Within optB88-vdW//r2SCAN+rVV10, the reaction Ru(dmbd)(CO)3 → C9H9O3Ru* + H* (by C-H scission; Ru(dmbd)(CO)3 = tricarbonyl(2,3-dimethylbutadiene)ruthenium) on pristine NiAl(110) (surface cell area 0.92 nm²) (remark: r2SCAN+rVV10 missed its lab check on barriers; other bonds change too) is found to have an ETS relative to the separated reactants of -0.07 eV.

Within rev-vdW-DF2//r2SCAN+rVV10, the reaction MoCl5 → MoCl4* + Cl* at a full inhibitor layer of phenylphosphonic acid (bound by PhPO3H2 → PC6H6O3* + ½ H2; 4.5 per nm²), less one molecule per cell, on pristine TiN(100) (surface cell area 1.78 nm²) (remark: not checked against measurements; from a constrained structure, not a true saddle; the top may be a constrained point on the way into the layer) is found to have an ETS relative to the separated reactants of -0.88 eV and a shift of the transition-state energy by the inhibitor, inhibited less uninhibited surface, each at its best site of 3.95 eV.